- Cd3Mg2Se4Te2Zn (space group P1): vdW-DF-cx (remark: doubtful: it includes the strain energy of another functional's geometry) energy of mixing from MgZn2Se2Te and MgCd2Se2Te in the Cm structure 1.022 meV/atom